At the r2SCAN level, CsSb in P21/c shows a mean distance d_avg of the 9 nearest atoms from the Cs site of 4.081 Å.